r2SCAN run on O-doped wurtzite Al0.75Sc0.25N with O on 6.25% of anion sites and charge-compensating vacancies on 2.08% of cation sites, (0001) film at -3% biaxial strain, one quasi-random Al35Sc12N45O3 cell, single domain (remark: not checked against measurements) finished: elastic stiffness constant C11 = 348 GPa, elastic stiffness constant C12 = 171 GPa, elastic stiffness constant C13 = 125 GPa, elastic stiffness constant C33 = 326 GPa, elastic stiffness constant C44 = 81 GPa
r2SCAN+rVV10 run on Hf0.5Zr0.5O2 (polar orthorhombic Pca2₁) doped with Al on 6.25% of the cation sublattice and charge-balanced by vacancies on 1.56% of O sites, (001) film at -2% biaxial strain, one quasi-random Hf15Zr15Al2O63 cell, single domain, axis 1 the long one and 3 along the polarization as counted from fluorite (remark: not checked against measurements) finished: elastic stiffness constant C11 = 414 GPa, elastic stiffness constant C22 = 411 GPa, elastic stiffness constant C33 = 432 GPa, elastic stiffness constant C23 = 154 GPa, elastic stiffness constant C13 = 126 GPa, elastic stiffness constant C12 = 187 GPa
LDA run on GaN (wurtzite), Zn content 12.5% and Zr content 12.5% of cation sites, stress-free, one quasi-random Ga36Zn6Zr6N48 cell, single domain (remark: not checked against measurements) finished: elastic stiffness constant C11 = 312 GPa, elastic stiffness constant C12 = 143 GPa, elastic stiffness constant C13 = 120 GPa, elastic stiffness constant C33 = 280 GPa, elastic stiffness constant C44 = 78 GPa
PBEsol run on GaN (wurtzite), Ca content 25% and Si content 25% of cation sites, stress-free, one quasi-random Ga24Ca12Si12N48 cell, single domain (remark: not checked against measurements) finished: elastic stiffness constant C11 = 227 GPa, elastic stiffness constant C12 = 114 GPa, elastic stiffness constant C13 = 101 GPa, elastic stiffness constant C33 = 242 GPa, elastic stiffness constant C44 = 71 GPa